First-principles data

## hexagonal Ru3Si2Th(10-11) surface [P6/mmm, #191]
DFT-PBEsol results
electron work function: 4.46 eV

## orthorhombic cadmium orthosilicate (Cd2SiO4) [Pnma, #62], (100) slab, atoms: as cut
r2SCAN+rVV10 results
semilocal IP: 6.04 eV
depth of the conduction band minimum below the vacuum level in semilocal DFT: 3.78 eV

## monoclinic CsIn5S8 [C2/m, #12]
the study of doping limits (r2SCAN+rVV10, against HSE06's band edges) results
n-type doping limit (E_CBM − E_F): 0.02 eV

## tetragonal Se4SiZn2 [I-42m, #121]
DFT-r2SCAN results
atomic volume: 24.0 Å³ per atom

## Y2Ti2Co15 [R-3m], (01-12) surface
DFT-r2SCAN results
surface energy σ: 2.12 J m-2

## orthorhombic Au2Mg3Zn [Cmmm, #65]
DFT-r2SCAN results
average vacancy-set energy: 0.31 eV

## tetragonal Ge4Ni15Zn [P4/mmm, #123], neutral Zn vacancy
DFT-r2SCAN results
total magnetic moment difference (cell with one vacancy minus perfect cell): 1.42 Bohr magnetons

## monoclinic Cu2Ga2STe3 [C2, #5], neutral Cu vacancy
r2SCAN+rVV10 results
total magnetic moment difference (cell with one vacancy minus perfect cell): 0.00 Bohr magnetons

## BiSc6S4 [Cmcm]
r2SCAN+rVV10 results
E_f: -1.74 eV/atom

## orthorhombic Ni3Sc2 [Cmce, #64]
DFT-r2SCAN results
mass density: 5.91 g/cm³
E_compound − E_competing phases: 51 meV atom⁻¹
cohesive energy (E_coh): 4.83 eV/atom
electronic density of states at the Fermi level N(E_F): 0.62 per eV per atom

## Hf2Mn3Ge [P63/mmc], (10-11) surface
DFT-r2SCAN results
surface energy σ: 2.07 J m-2

## orthorhombic Hf2NTi [Immm, #71], interstitial Co atom
DFT-PBEsol results
Co binding energy (one added atom): -1.80 eV
volume occupied by a single inserted Co atom: 12.2 Å^3
change in the cell's net magnetic moment due to a single cobalt interstitial: 0.00 Bohr magnetons